Computed values

Hg3BeS4 (I-42m) by r2SCAN -> electron effective mass m* 0.11 m0
B2NP (Pmn2_1) by r2SCAN+D4 -> electron effective mass m* 0.62 m0
BiNaSeTe (R3m) by WC -> electron effective mass m* 0.14 m0
Ag2CuC3N3SeS2 (Cm) by BLYP+U+D3(BJ) -> electron effective mass m* 0.54 m0
Hg2CdMgTe4 (I-42m) by PBEsol (remark: doubtful: the gap is so narrow that the bands may be inverted) -> electron effective mass m* 0.03 m0
NaK2OBr (P4/mmm) by GAM -> electron effective mass m* 0.35 m0
ordered LiBr0.2I0.8 (I4/mmm) by PBEsol -> electron effective mass m* 0.32 m0
K2Li2SeS (Imma) by LDA -> electron effective mass m* 0.30 m0